PET-OMat-S (machine-learned potential) run on FePdCu2 [P4mm] finished: elastic constant C44 = 91.05 GPa, Poisson's ratio (Hill average) = 0.325, longitudinal speed of sound in a polycrystal = 4.848 km/s, transverse speed of sound in a polycrystal = 2.468 km/s, elastic Debye temperature = 351.8 K
PET-OMat-S (machine-learned potential) run on SnSrTe₂ [R-3m] finished: elastic constant C44 = 31.84 GPa, Poisson's ratio (Hill average) = 0.250, longitudinal speed of sound in a polycrystal = 3.449 km/s, transverse speed of sound in a polycrystal = 1.992 km/s, elastic Debye temperature = 199.6 K
PET-MAD-S 1.6 (machine-learned potential) run on SrCuGaN [P4/nmm] finished: elastic constant C44 = 31.51 GPa, Poisson's ratio (Hill average) = 0.318, longitudinal speed of sound in a polycrystal = 4.725 km/s, transverse speed of sound in a polycrystal = 2.440 km/s, elastic Debye temperature = 315.2 K
MACE-MPA-0 (machine-learned potential) run on SnAu₂Ag₂Sb [P4mm] finished: elastic constant C44 = 16.58 GPa, Poisson's ratio (Hill average) = 0.403, longitudinal speed of sound in a polycrystal = 2.895 km/s, transverse speed of sound in a polycrystal = 1.169 km/s, elastic Debye temperature = 142.3 K
GGA-PBEsol run on WZnMgCaO₆ [R3] finished: elastic constant C44 = 40.90 GPa, highest zone-centre vibration of the computed cell = 776.9 cm⁻¹, energy of mixing from CaZn2WO6 and CaMg2WO6 in the R3 structure = 10.47 meV/atom, Poisson's ratio (Hill average) = 0.327, longitudinal speed of sound in a polycrystal = 5.950 km/s, transverse speed of sound in a polycrystal = 3.014 km/s
MACE-MPA-0 (machine-learned potential) run on FeAgI₄ [I-4] (remark: not the ground state) finished: elastic constant C44 = 5.16 GPa, Poisson's ratio (Hill average) = 0.238, longitudinal speed of sound in a polycrystal = 1.555 km/s, transverse speed of sound in a polycrystal = 0.911 km/s, elastic Debye temperature = 86.04 K
PET-OMat-S (machine-learned potential) run on Mn₃Al₂Nb [P4/mmm] finished: elastic constant C44 = 82.37 GPa, Poisson's ratio (Hill average) = 0.295, longitudinal speed of sound in a polycrystal = 6.155 km/s, transverse speed of sound in a polycrystal = 3.317 km/s, elastic Debye temperature = 463.5 K
MACE-MPA-0 (machine-learned potential) run on ZnAuRhZr [I-4m2] finished: elastic constant C44 = 62.57 GPa, Poisson's ratio (Hill average) = 0.373
MACE-MPA-0 (machine-learned potential) run on Ga₃CuP₂S₂ [P-4m2] finished: elastic constant C44 = 42.15 GPa, Poisson's ratio (Hill average) = 0.304, longitudinal speed of sound in a polycrystal = 5.339 km/s, transverse speed of sound in a polycrystal = 2.833 km/s, elastic Debye temperature = 346.7 K
HSE run on Cu₃Cr [Pm-3m] (remark: not the ground state) finished: elastic constant C44 = 63.31 GPa, largest spin moment on one atom = 3.970 μB, Poisson's ratio (Hill average) = 0.337, longitudinal speed of sound in a polycrystal = 4.582 km/s, transverse speed of sound in a polycrystal = 2.273 km/s, elastic Debye temperature = 321.0 K
SevenNet-0 (machine-learned potential) run on Al₃CuAs₂Se₂ [P-4m2] finished: elastic constant C44 = 32.96 GPa, Poisson's ratio (Hill average) = 0.320, longitudinal speed of sound in a polycrystal = 5.011 km/s, transverse speed of sound in a polycrystal = 2.579 km/s, elastic Debye temperature = 303.1 K
GGA-PBEsol run on In4GaP3As2 [R3m] finished: elastic constant C44 = 27.92 GPa, Poisson's ratio (Hill average) = 0.289, Vickers hardness (empirical estimate) = 4.706 GPa, longitudinal speed of sound in a polycrystal = 4.565 km/s, transverse speed of sound in a polycrystal = 2.486 km/s, elastic Debye temperature = 280.8 K
SevenNet-0 (machine-learned potential) run on CaRb₂Br₂I₂ [I4/mmm] finished: elastic constant C44 = 0.62 GPa, highest zone-centre vibration of the computed cell = 193.6 cm⁻¹, Poisson's ratio (Hill average) = 0.377, longitudinal speed of sound in a polycrystal = 2.234 km/s, transverse speed of sound in a polycrystal = 0.993 km/s, elastic Debye temperature = 94.93 K
HSE run on ScZrRuCo [F-43m] (remark: doubtful: a missing or small moment may come from starting with too little spin, or none) finished: elastic constant C44 = 82.44 GPa
SevenNet-0 (machine-learned potential) run on Sc3Au2Pt [P4/mmm] finished: elastic constant C44 = 23.19 GPa, Poisson's ratio (Hill average) = 0.444, longitudinal speed of sound in a polycrystal = 3.460 km/s, transverse speed of sound in a polycrystal = 1.097 km/s, elastic Debye temperature = 138.6 K
PET-MAD-S 1.6 (machine-learned potential) run on Zn₂Y₂AsSbO₂ [P4mm] finished: elastic constant C44 = 16.48 GPa, Poisson's ratio (Hill average) = 0.326, longitudinal speed of sound in a polycrystal = 4.316 km/s, transverse speed of sound in a polycrystal = 2.195 km/s, elastic Debye temperature = 277.6 K
PET-MAD-S 1.6 (machine-learned potential) run on In₂Pd [I4/mcm] finished: elastic constant C44 = 20.54 GPa, Poisson's ratio (Hill average) = 0.370, longitudinal speed of sound in a polycrystal = 3.263 km/s, transverse speed of sound in a polycrystal = 1.482 km/s, elastic Debye temperature = 182.0 K
PET-OMat-S+D3(BJ) (machine-learned potential) run on TiK₂H₆ [P-62m] finished: elastic constant C44 = 32.09 GPa, Poisson's ratio (Hill average) = 0.159, longitudinal speed of sound in a polycrystal = 6.439 km/s, transverse speed of sound in a polycrystal = 4.101 km/s, elastic Debye temperature = 602.2 K
GGA-PBEsol run on Al₄InNAs₄ [R3m] finished: elastic constant C44 = 32.47 GPa, Poisson's ratio (Hill average) = 0.289, Vickers hardness (empirical estimate) = 5.753 GPa, longitudinal speed of sound in a polycrystal = 5.522 km/s, transverse speed of sound in a polycrystal = 3.008 km/s, elastic Debye temperature = 361.2 K
GGA-PBEsol run on MoNi2P2 [P-3m1] finished: elastic constant C44 = 76.61 GPa, Drude plasma energy (mean over directions) = 1.502 eV, Drude plasma energy (in the basal plane) = 1.471 eV, Drude plasma energy (along c) = 1.562 eV, resistivity times mean free path, ρλ (mean over directions) = 61.11 10⁻¹⁶ Ω m², resistivity times mean free path, ρλ (in the basal plane) = 56.95 10⁻¹⁶ Ω m²
PET-OMat-S (machine-learned potential) run on SnGe4Si7 [P3m1] finished: elastic constant C44 = 41.75 GPa, Poisson's ratio (Hill average) = 0.227, Vickers hardness (empirical estimate) = 7.101 GPa, longitudinal speed of sound in a polycrystal = 5.986 km/s, transverse speed of sound in a polycrystal = 3.556 km/s, elastic Debye temperature = 415.0 K
PET-OMat-S (machine-learned potential) run on TaIrAl [I4mm] finished: elastic constant C44 = 129.9 GPa, Poisson's ratio (Hill average) = 0.301, longitudinal speed of sound in a polycrystal = 4.755 km/s, transverse speed of sound in a polycrystal = 2.539 km/s, elastic Debye temperature = 338.9 K
GGA-PBEsol run on Hg₂STe [I-42d] finished: elastic constant C44 = 22.65 GPa, Poisson's ratio (Hill average) = 0.367, longitudinal speed of sound in a polycrystal = 2.976 km/s, transverse speed of sound in a polycrystal = 1.365 km/s, elastic Debye temperature = 147.9 K
PET-OMat-S (machine-learned potential) run on Cd₂Ca₇SrBa₂ [I4mm] finished: elastic constant C44 = 12.22 GPa, Poisson's ratio (Hill average) = 0.266, longitudinal speed of sound in a polycrystal = 3.106 km/s, transverse speed of sound in a polycrystal = 1.755 km/s, elastic Debye temperature = 167.2 K
HSE run on AlNi₂Si [Fm-3m] finished: elastic constant C44 = 104.8 GPa, Poisson's ratio (Hill average) = 0.348, longitudinal speed of sound in a polycrystal = 6.710 km/s, transverse speed of sound in a polycrystal = 3.242 km/s, elastic Debye temperature = 485.3 K
SevenNet-l3i5 (machine-learned potential) run on SnLi₂MgTe₄ [I-4] finished: elastic constant C44 = 13.05 GPa, Poisson's ratio (Hill average) = 0.339, longitudinal speed of sound in a polycrystal = 3.056 km/s, transverse speed of sound in a polycrystal = 1.508 km/s, elastic Debye temperature = 156.1 K
PET-OMat-S (machine-learned potential) run on Al₅CoRu₄ [P4/mmm] finished: elastic constant C44 = 121.2 GPa, Poisson's ratio (Hill average) = 0.280, longitudinal speed of sound in a polycrystal = 6.517 km/s, transverse speed of sound in a polycrystal = 3.605 km/s, elastic Debye temperature = 505.7 K
rigid-ion Morse (force field) run on ZrGeO₄ [I-4m2] (remark: doubtful: it relaxed to a cell whose proportions differ from the given one's by over 8%) finished: elastic constant C44 = 60.74 GPa, Poisson's ratio (Hill average) = 0.331, longitudinal speed of sound in a polycrystal = 7.997 km/s, transverse speed of sound in a polycrystal = 4.020 km/s, elastic Debye temperature = 581.1 K
MACE-MPA-0 (machine-learned potential) run on PtRh₂Zn [I4/mmm] finished: elastic constant C44 = 116.6 GPa, Poisson's ratio (Hill average) = 0.332, longitudinal speed of sound in a polycrystal = 4.896 km/s, transverse speed of sound in a polycrystal = 2.458 km/s, elastic Debye temperature = 337.9 K
PET-OMAD-S (machine-learned potential) run on AgSr₂NaCl₆ [R3] finished: elastic constant C44 = 8.78 GPa, Poisson's ratio (Hill average) = 0.391, longitudinal speed of sound in a polycrystal = 3.381 km/s, transverse speed of sound in a polycrystal = 1.432 km/s, elastic Debye temperature = 159.9 K
PET-MAD-S 1.6 (machine-learned potential) run on ZnCuAg₂ [P4mm] finished: elastic constant C44 = 56.71 GPa, Poisson's ratio (Hill average) = 0.353, longitudinal speed of sound in a polycrystal = 3.792 km/s, transverse speed of sound in a polycrystal = 1.806 km/s, elastic Debye temperature = 245.5 K
GGA-PBEsol run on SnGe₃Si₆ [R3m] finished: elastic constant C44 = 44.52 GPa, Poisson's ratio (Hill average) = 0.246, Vickers hardness (empirical estimate) = 7.086 GPa, longitudinal speed of sound in a polycrystal = 6.060 km/s, transverse speed of sound in a polycrystal = 3.517 km/s, elastic Debye temperature = 414.0 K